compound; theory; linear birefringence; RI; measured
anatase titanium dioxide; r2SCANh, of the electrons alone, at long wavelengths; 0.072; 2.356; size of the birefringence = 0.073 (anatase, at 589 nm, uniaxial negative), refractive index = 2.554 (anatase, at 589 nm)